Computed values

KRbMg3GeP4 (P2), -2.4% uniaxial strain along [001] | HSE06 | calculated lowest direct bandgap 2.046 eV | energy difference ΔE with respect to the unstrained lattice 1.320 meV per atom | uniaxial tensile stress (negative in compression) -0.726 GPa
CaSnO2S (No. 99) | DD-RSH-CAM | calculated bandgap energy 2.33 eV